| crystal | space group | functional | result |
|---|---|---|---|
| Cs4AuF | Cmcm | DFT-r2SCAN | DOS(EF) (with SOC) 0.48 per eV per atom |
| YCl3·6H2O | P2/c | r²SCAN+rVV10 | elastic constant C11 50.7 GPa; elastic constant C12 23.5 GPa; elastic constant C13 22.9 GPa; elastic constant C22 41.0 GPa; elastic constant C23 12.3 GPa; elastic constant C33 46.3 GPa |